First-principles data

| formula | space group | system | method | remark | result |
|---|---|---|---|---|---|
| amorphous InGaZnO_x (In/Ga/Zn molar ratio 2/3/1) | - | O atom (neighbours Ga at 1.89 Å (which has 5 O), In at 2.12 Å (5 O), In at 2.34 Å (6 O), In at 2.42 Å (4 O); 2.52 Å from the defect) at an O vacancy (charge 0; the missing O was bonded to 2 In, 1 Ga and 1 Zn; nearest metals In at 1.9 Å, Ga at 2.2 Å, Zn at 2.4 Å, In at 2.8 Å and Ga at 3.5 Å), spectrum broadened by 1 eV, photon energies calibrated using the experimental ZnO peak | r2SCAN with half a core hole | such values missed their lab check; a learned potential made the glass | onset of the O K-edge absorption (where the cross-section reaches 0.25 Mb) 531.46 eV; centroid of the O K-edge absorption (over 528 to 548 eV) 538.50 eV; peak energy of the O K-edge absorption (1st of 4 peaks) 533.0 eV; peak energy of the O K-edge absorption (2nd of 4 peaks) 538.1 eV; peak energy of the O K-edge absorption (3rd of 4 peaks) 540.2 eV; peak energy of the O K-edge absorption (4th of 4 peaks) 546.3 eV |
| the reaction Mo2N(s) + MoBr4(g) → 2 MoBr2(s) + MoN(s) | - | - | optB88-vdW//rev-vdW-DF2 | this method missed its lab check, putting depositions too far uphill | electronic reaction energy -2.78 eV; reaction free energy with each gas at 1 bar (200 °C) -1.51 eV; reaction free energy with each gas at 1 bar (300 °C) -1.26 eV; reaction free energy with each gas at 1 bar (400 °C) -1.01 eV |
| amorphous InGaZnO_x (In/Ga/Zn molar ratio 1/3/6) | - | O atom (of a hydroxyl; neighbours Zn at 2.02 Å (which has 4 O), Ga at 2.10 Å (5 O), Zn at 2.28 Å (3 O); H at 0.967 Å; 0.97 Å from the defect) at interstitial H (charge -1; as a hydroxyl; nearest metals Zn at 2.3 Å, Zn at 2.5 Å, Ga at 2.6 Å, Ga at 2.6 Å and Zn at 2.7 Å) | LAK ΔSCF on r2SCAN geometries | a learned potential made the glass; it may ionize in a larger cell; metals trap two of the electrons, and in HSE06 such forms are almost never as stable as charge +1; without the cell's charged background, about 0.2 eV higher per unit of positive charge | core-level O 1s binding-energy shift (relative to its element's mean in the defect-free film) 1.07 eV |
| Ga-Zn-O in the amorphous phase (Ga:Zn at. ratio 2:1) | - | O atom (bonded to 2 Ga and 1 Zn; 3.48 Å from the defect) at an O vacancy (charge 0; the missing O was bonded to 3 Ga; nearest metals Ga at 1.5 Å, Ga at 1.9 Å, Ga at 2.2 Å, Ga at 3.1 Å and Zn at 3.4 Å) | r2SCAN | such values missed their lab check; a learned potential made the glass; includes a lasting rearrangement of the glass; the sign means little, as η is near 1 | quadrupole coupling C_Q of ¹⁷O 4.06 MHz; field-gradient asymmetry η 0.94 |
| Ag diffusion in bulk fcc Rh | - | - | RPBE | the same calculation in r2SCAN missed its lab check | migration barrier of the pair of substitutional Ag and a vacancy on Rh sites 1.70 eV |
| initially bare 4H-SiC(11-20), after adsorbing 7.5 Br per nm² | - | reaction 1/2 Br2(g) → Br(surface), 1.07 nm² cell | HSE06//r2SCAN+rVV10 | r2SCAN+rVV10 missed its lab check on metals | mean reaction energy (from zero up to this coverage) -1.52 eV; mean reaction energy (from 3.7 per nm² up to this coverage) -1.39 eV |
| amorphous In2O3 | - | In atom (bonded to 5 O; to 6 O without the defect; 2.81 Å from the defect) at an O vacancy (charge 0; the missing O was bonded to 4 In; nearest metals In at 2.0 Å, In at 2.1 Å, In at 2.3 Å, In at 2.8 Å and In at 3.4 Å) | LAK on r2SCAN geometries | such values missed their lab check, which had only other elements; a learned potential made the glass; the structure isn't a minimum in HSE06; it may ionize in a larger cell; the sign means little, as η is near 1 | quadrupole coupling C_Q of ¹¹⁵In 52 MHz |
| H2* on Al/Sc-terminated Al3Sc(111) precovered with 6.0 I*/nm² | - | surface cell area 1.16 nm² | RPBE//rev-vdW-DF2 | the same calculation in rev-vdW-DF2 missed its lab check on clean surfaces | adsorption energy (negative if bound) 0.00 eV |
| amorphous InGaZnO_x (In/Ga/Zn molar ratio 1/4/1) | - | O atom (bonded to 1 In and 2 Ga; 3.08 Å from the defect) at an O vacancy (charge 0; the missing O was bonded to 1 In and 3 Ga; nearest metals Ga at 1.5 Å, Ga at 2.0 Å, Ga at 2.4 Å, In at 2.5 Å and Ga at 3.2 Å) | HSE06 on r2SCAN geometries | such values missed their lab check; a learned potential made the glass | quadrupole coupling C_Q of ¹⁷O 5.89 MHz |
| Ru (ruthenium metal) | P6₃/mmc | interstitial H paired with Cl sitting off-centre in the Ru vacancy, 96-site supercell, 4.85 Å apart, sharing no host neighbours, Cl beside 3 Ru, H beside 6 Ru | RPBE on rescaled r2SCAN geometries | not checked against measurements; may include binding to the vacancy beside Cl | binding energy (positive if they attract) -0.026 eV |
| the reaction Mo(PhMe)2* → Mo(cyclo[C(CH2)CHCHCHCHCH])(PhMe)* + H* on Mo(110) precovered with 9.1 O per nm² | - | 1.75 nm² cell | r2SCAN+rVV10//rev-vdW-DF2 | the same calculation in rev-vdW-DF2 missed its lab check on clean surfaces' barriers; includes a transfer of charge that depends on the cell, and is probably overstated; the barrier may be too high, as the path starts above the reactants' lowest state; the layer rearranges into a higher form than its reference, and a lower one may exist | activation barrier from the adsorbed reactant 1.23 eV |
| bare Ir(111) surface | - | band of the skeletal bend at N bonded to two C, Hf and Ir (mixed with the Hf-N stretch of N bonded to two C, Hf and Ir; the higher in wavenumber of 2 such; one mode per cell) at the reacting site after the step Hf(NMe2)4 → Hf(NMe2)3* + NMe2*, cell area 1.0 nm² | r2SCAN+rVV10 | such values missed their lab check in r2SCAN+rVV10; the product may have lower forms | harmonic wavenumber 538 cm-1; harmonic wavenumber with D in place of H 473 cm-1 |